crystal & symmetry & functional & result \\
\hline
In2TiF6 & P-3m1 & r2SCAN with spin–orbit coupling & spin splitting of the valence band 0.00 meV; valence-band spin-splitting constant 0.00 eV Å; energy separation of the spin-split conduction bands 0.00 meV; conduction band spin splitting parameter α_c 0.00 eV Å \\
C₄H₆N₄ & No. 15 & r2SCAN with spin–orbit coupling & spin splitting of the valence band 0.00 meV; valence-band spin-splitting constant 0.00 eV Å; energy separation of the spin-split conduction bands 0.00 meV; conduction band spin splitting parameter α_c 0.00 eV Å \\
CsRbIn2I8 & R-3 & r2SCAN with spin–orbit coupling & spin splitting of the valence band 0.00 meV; valence-band spin-splitting constant 0.00 eV Å; energy separation of the spin-split conduction bands 0.00 meV; conduction band spin splitting parameter α_c 0.00 eV Å \\
AuRbCsSb & No. 11 & r2SCAN with spin–orbit coupling & spin splitting of the valence band 0.00 meV; valence-band spin-splitting constant 0.00 eV Å; energy separation of the spin-split conduction bands 0.00 meV; conduction band spin splitting parameter α_c 0.00 eV Å \\
C₁₀H₁₂O₈ & No. 2 & r2SCAN with spin–orbit coupling & spin splitting of the valence band 0.00 meV; valence-band spin-splitting constant 0.00 eV Å; energy separation of the spin-split conduction bands 0.00 meV; conduction band spin splitting parameter α_c 0.00 eV Å \\
Sn₂CaCs₃Br₉ & No. 164 & r2SCAN with spin–orbit coupling & spin splitting of the valence band 0.00 meV; valence-band spin-splitting constant 0.00 eV Å; energy separation of the spin-split conduction bands 0.00 meV; conduction band spin splitting parameter α_c 0.00 eV Å \\
Pb₃CaBr₈ & No. 166 & r2SCAN with spin–orbit coupling & spin splitting of the valence band 0.00 meV; valence-band spin-splitting constant 0.00 eV Å; energy separation of the spin-split conduction bands 0.00 meV; conduction band spin splitting parameter α_c 0.00 eV Å \\
SnPbCl₄ & No. 14 & r2SCAN with spin–orbit coupling & spin splitting of the valence band 0.00 meV; valence-band spin-splitting constant 0.00 eV Å; energy separation of the spin-split conduction bands 0.00 meV; conduction band spin splitting parameter α_c 0.00 eV Å \\
In5Cl9 & R-3c & r2SCAN with spin–orbit coupling & spin splitting of the valence band 0.00 meV; valence-band spin-splitting constant 0.00 eV Å; energy separation of the spin-split conduction bands 0.00 meV; conduction band spin splitting parameter α_c 0.00 eV Å \\
CdTl₂Cl₂F₂ & No. 139 & r2SCAN with spin–orbit coupling & spin splitting of the valence band 0.00 meV; valence-band spin-splitting constant 0.00 eV Å; energy separation of the spin-split conduction bands 0.00 meV; conduction band spin splitting parameter α_c 0.00 eV Å \\
Ag2Cu2TiS4 & I-42m & r2SCAN with spin–orbit coupling & spin splitting of the valence band 17 meV; energy separation of the spin-split conduction bands 4 meV \\
C₁₀H₁₀O₂S₂ & No. 15 & r2SCAN with spin–orbit coupling & spin splitting of the valence band 0.00 meV; valence-band spin-splitting constant 0.00 eV Å; energy separation of the spin-split conduction bands 0.00 meV; conduction band spin splitting parameter α_c 0.00 eV Å \\
PdH₆C₄O₄ (palladium(II) acetate) & No. 11 & r2SCAN with spin–orbit coupling & spin splitting of the valence band 0.00 meV; valence-band spin-splitting constant 0.00 eV Å; energy separation of the spin-split conduction bands 0.00 meV; conduction band spin splitting parameter α_c 0.00 eV Å \\
BaOCNI & No. 62 & r2SCAN with spin–orbit coupling & spin splitting of the valence band 0.00 meV; valence-band spin-splitting constant 0.00 eV Å; energy separation of the spin-split conduction bands 0.00 meV; conduction band spin splitting parameter α_c 0.00 eV Å \\
IrKRb₂Br₆ & No. 225 & r2SCAN with spin–orbit coupling & spin splitting of the valence band 0.00 meV; valence-band spin-splitting constant 0.00 eV Å; energy separation of the spin-split conduction bands 0.00 meV; conduction band spin splitting parameter α_c 0.00 eV Å \\
CsGaThS4 & P21/m & r2SCAN with spin–orbit coupling & spin splitting of the valence band 0.00 meV; valence-band spin-splitting constant 0.00 eV Å; energy separation of the spin-split conduction bands 0.00 meV; conduction band spin splitting parameter α_c 0.00 eV Å \\
K2LiP & Cmcm & r2SCAN with spin–orbit coupling & spin splitting of the valence band 0.00 meV; valence-band spin-splitting constant 0.00 eV Å; energy separation of the spin-split conduction bands 0.00 meV; conduction band spin splitting parameter α_c 0.00 eV Å \\
PbBa₃Br₄F₄ & No. 99 & r2SCAN with spin–orbit coupling & spin splitting of the valence band 110 meV; energy separation of the spin-split conduction bands 280 meV; conduction band spin splitting parameter α_c 1.2 eV Å \\
monoclinic rubidium dichromate & No. 14 & r2SCAN with spin–orbit coupling & spin splitting of the valence band 0.00 meV; valence-band spin-splitting constant 0.00 eV Å; energy separation of the spin-split conduction bands 0.00 meV; conduction band spin splitting parameter α_c 0.00 eV Å \\
H₂S·2HF & No. 1 & r2SCAN with spin–orbit coupling & spin splitting of the valence band 0.00 meV; energy separation of the spin-split conduction bands 0.00 meV \\
ZnMg₂O₃ & No. 164 & r2SCAN with spin–orbit coupling & spin splitting of the valence band 0.00 meV; valence-band spin-splitting constant 0.00 eV Å; energy separation of the spin-split conduction bands 0.00 meV; conduction band spin splitting parameter α_c 0.00 eV Å \\
CaAl₂O₇B₂ & No. 167 & r2SCAN with spin–orbit coupling & spin splitting of the valence band 0.00 meV; valence-band spin-splitting constant 0.00 eV Å; energy separation of the spin-split conduction bands 0.00 meV; conduction band spin splitting parameter α_c 0.00 eV Å \\
P₂O₅ (diphosphorus pentoxide) & No. 92 & r2SCAN with spin–orbit coupling & spin splitting of the valence band 0.00 meV; energy separation of the spin-split conduction bands 0.00 meV \\
PdF₂ (palladium(II) fluoride) & No. 152 & r2SCAN with spin–orbit coupling & spin splitting of the valence band 6 meV; valence-band spin-splitting constant 0.07 eV Å; energy separation of the spin-split conduction bands 4 meV \\
AlRb₂HF₄ & No. 123 & r2SCAN with spin–orbit coupling & spin splitting of the valence band 0.00 meV; valence-band spin-splitting constant 0.00 eV Å; energy separation of the spin-split conduction bands 0.00 meV; conduction band spin splitting parameter α_c 0.00 eV Å \\
C₆H₁₄N₈O₁₀S & No. 15 & r2SCAN with spin–orbit coupling & spin splitting of the valence band 0.00 meV; valence-band spin-splitting constant 0.00 eV Å; energy separation of the spin-split conduction bands 0.00 meV; conduction band spin splitting parameter α_c 0.00 eV Å \\
SnScCuTe₃ & No. 62 & r2SCAN with spin–orbit coupling & spin splitting of the valence band 0.00 meV; valence-band spin-splitting constant 0.00 eV Å; energy separation of the spin-split conduction bands 0.00 meV; conduction band spin splitting parameter α_c 0.00 eV Å \\
Li₃B₅O₁₀H₂ & No. 92 & r2SCAN with spin–orbit coupling & spin splitting of the valence band 1 meV; energy separation of the spin-split conduction bands 0.00 meV \\
Cr₂BaTl₂O₈ & No. 166 & r2SCAN with spin–orbit coupling & spin splitting of the valence band 0.00 meV; valence-band spin-splitting constant 0.00 eV Å; energy separation of the spin-split conduction bands 0.00 meV; conduction band spin splitting parameter α_c 0.00 eV Å \\
Ga₂CuLiS₄ & No. 82 & r2SCAN with spin–orbit coupling & spin splitting of the valence band 0.00 meV; energy separation of the spin-split conduction bands 0.00 meV \\
cubic perovskite ZnAgF₃ & - & r2SCAN with spin–orbit coupling & spin splitting of the valence band 0.00 meV; valence-band spin-splitting constant 0.00 eV Å; energy separation of the spin-split conduction bands 0.00 meV; conduction band spin splitting parameter α_c 0.00 eV Å \\
ordered Hg₀.₅Cd₀.₅S & No. 31 & r2SCAN with spin–orbit coupling & spin splitting of the valence band 2 meV; valence-band spin-splitting constant 0.28 eV Å; energy separation of the spin-split conduction bands 0.00 meV; conduction band spin splitting parameter α_c 0.11 eV Å \\